DFT results

Within PBE, La4N2Se3 (Pnnm) is found to have a bulk modulus of 56 GPa.
Ba2TiNbO6 (P4/mmm) was studied in PET-OMat-S (machine-learned potential), where its bulk modulus equals 162 GPa.
Within PBE, ordered Na0.25K0.75H (Pmmm) is found to have a bulk modulus of 15 GPa.
Within PET-MAD-S 1.6 (machine-learned potential), ordered In0.25Ga0.25Al0.5Sb (Amm2) is found to have a bulk modulus of 47 GPa.
Nb4TaC2N3 (P-6m2) was studied in PET-OMat-S (machine-learned potential), where its bulk modulus equals 294 GPa.
Within MACE-MPA-0 (machine-learned potential), ordered AlP0.5Sb0.5 (P-4m2) is found to have a bulk modulus of 72 GPa.
Ce3ZrO8 (C2/m) was studied in PBEsol, where its bulk modulus equals 205 GPa.
zinc blende GaN was studied in GFN1-xTB (tight binding), where its bulk modulus equals 97 GPa. When GaN (wurtzite, P63mc) is measured, the bulk modulus is 187 GPa (high-pressure X-ray diffraction).